With DFT (PBEsol), we obtain for PbSi2N4 [Imma] (remark: without LO-TO splitting) a highest Γ-point phonon frequency of 804 cm-1.
With SevenNet-l3i5 (machine-learned potential), we obtain for RbAg4In6 [P-6m2] (remark: without LO-TO splitting) a highest Γ-point phonon frequency of 113 cm-1.